When rhombohedral Rb₃K₂AuP₂ (space group R3̄m) is calculated with r²SCAN+rVV10, the basal-plane hole effective mass is 3.0 m_0 and the c-axis hole mass m_h,c is 1.5 m_0.

We ran r²SCAN+rVV10 on rhombohedral Sc₂SbTe (space group R3m) and found that its ε′(633 nm) is 10 and its ε_2 at 633 nm is 11.

We ran r2SCAN on monoclinic MnTa₂Te₄ (space group C2/m) and found that its magnetization M is 0.0 μB per atom.

When trigonal Li₂NpBr₆ (space group P3̄1m) is calculated with r²SCAN+rVV10, the closest Li–Br contact distance is 2.74 Å and the closest Np–Br contact distance is 2.77 Å.

When tetragonal CuCoCrO₄ (space group P4₁22) is calculated with r²SCAN+U (remark: One compound that might be among its lowest competing phases, Cu5Co19O32 (structure by analogy, space group R3m, with 56 atoms in its primitive cell), went uncalculated, so the energy above the hull may be too low), the ΔE_hull is 39 meV atom⁻¹.

We ran r2SCAN on rhombohedral YbAu₃Al₇ (space group R3̄c) and found that its Yb 5d PDOS per atom integrated over occupied states is 2.2, its band center ε_5d − E_F of occupied Yb states is -3.26 eV, its Yb 4f PDOS per atom integrated over occupied states is 13.7, its band center ε_4f − E_F of occupied Yb states is -0.55 eV, its Au 5d PDOS per atom integrated over occupied states is 9.5 and its band center ε_5d − E_F of occupied Au states is -6.03 eV.

When monoclinic C₁₀H₅Cl₄NS₂ (space group P2₁) is calculated with r²SCAN+rVV10, the calculated electronic band gap is 2.7 eV.

We ran r2SCAN on YAg5Al7 (space group Imm2) and found that its unscreened Drude plasma energy is 4.60 eV, its minimum principal-axis bare plasma energy ħω_p,min is 4.07 eV, its energy of the lowest-lying plasmon is 12.97 eV, its Q_LSP (−ε′/ε″) at 633 nm is 0.08, its solar absorptance of an opaque sample is 36 % and its visible transmittance T_vis at a film thickness of 10 nm is 14 %.

We ran r²SCAN+U on monoclinic Na₂V(CO₃)(SO₄) (space group P2₁/m) and found that its largest sphere-integrated spin magnetisation is 2.24 μ_B.

When BaAuSn2As (space group Cmcm) is calculated with r²SCAN+rVV10, the wavelength at the reflectance minimum is 490 nm and the reflectivity at the dip wavelength is 51 %.

When orthorhombic Sc₃Mg₂Hf₂ (space group Cmmm) is calculated with r2SCAN, the absorptive part of the interband relative permittivity at 3 eV is 13 and the absorptive part of the interband relative permittivity at 5 eV is 6.3.

We ran r2SCAN on Ca3B2N4 (space group Cmce) and found that its energy separation between the two highest valence bands is 0.00 eV.

When Cs8CmO6 (space group P-1) is calculated with r²SCAN+rVV10, the cell volume per atom is 27 Å^3/atom.

We ran HSE06 on Rb2KOsO4 (space group I4/mmm) and found that its calculated electronic band gap is 1.8 eV.

We ran r²SCAN+rVV10 on C8H10K2N2Zn (space group C2/c) and found that its ΔE_hull is 384 meV atom⁻¹, its atomization energy per atom is 4.16 eV/atom and its ρ is 1.54 g/cm^3.

We ran HSE06 on Ruddlesden–Popper Li₂SrNb₂O₇ (space group Cmcm) and found that its calculated electronic band gap is 3.2 eV.

When BaSrTiS4 (space group P21/m) is calculated with r²SCAN+rVV10, the modulus of rigidity is 13.2 GPa, the E-modulus is 35.4 GPa, the Poisson's ratio (μ) is 0.34, the ρ is 3.56 g/cm^3, the bulk modulus of elasticity is 35.4 GPa and the universal anisotropy index A^U is 7.5.

When monoclinic CsBiFeCl₆ (space group C2) is calculated with r²SCAN+U+rVV10, the closest Fe–Cl contact distance is 2.49 Å, the closest Bi–Cl contact distance is 2.70 Å and the closest Cs–Cl contact distance is 3.43 Å.

We ran r²SCAN+U on orthorhombic RbNa₂MoF₆ (space group Pnnm) and found that its cell volume per atom is 16 Å^3/atom.

When tetragonal Sc₂Au₆Zn (space group P4₂/mnm) is calculated with r2SCAN, the magnitude of the Zn quadrupole coupling constant is 5.79 MHz and the maximum zinc nuclear quadrupole resonance (NQR) frequency is 1.61 MHz.

We ran r2SCAN on La3RhAl3Ge2 (space group P-62m) and found that its modulus of rigidity is 45.2 GPa, its E-modulus is 114 GPa, its Poisson's ratio (μ) is 0.26, its ρ is 6.10 g/cm^3, its bulk modulus of elasticity is 77.8 GPa and its universal anisotropy index A^U is 1.1.

We ran r2SCAN on cubic Co₂MnAl (space group Fm3̄m) and found that its bare plasma frequency ω_pl is 2.20 eV, its Fermi velocity v_F (rms) is 2.32 ×10⁵ m/s, its ρ_0 × λ is 26.6 ×10⁻¹⁶ Ω m² and its current spin polarisation P is 50 %.

When tetragonal HfNbC₂ (space group P4/mmm) is calculated with r2SCAN, the lightness in the CIE L*a*b* color space is 64, the CIELAB red-green coordinate a* is 1, the b* coordinate in CIELAB colour space is -8 and the colour coordinate C* (CIELAB) is 8.

We ran r2SCAN on Al2CrS4 (space group I-4) and found that its Pugh ratio (K/G) is 2.11, its longitudinal sound velocity is 5.31 km s⁻¹, its transverse acoustic velocity is 2.86 km s⁻¹, its v_m is 3.20 km s⁻¹, its Debye temperature is 340 K and its lower limit of lattice thermal conductivity is 0.78 W/m·K.